bare monoclinic HfO2(001), ordered monolayer of the carboxylic acid C7HF5O2 (R-COOH → RCOO* + H*, R = pentafluorophenyl, H* on a surface anion), 3.79 molecules per nm², 2 per cell
functional: rev-vdW-DF2
remark: includes a rearrangement of the surface
number of adsorbate–surface bonds averaged over the molecules: 3 per molecule
average distance from the adsorbate's O to the surface Hf atoms it is bonded to: 2.35 Å